Calculated properties

Crystal, Space group, Theory, Incompressibility [GPa]
triclinic La12SnGe4S28, P1, r2SCAN, 62
orthorhombic SrPdBi, Pnma, r²SCAN+rVV10, 62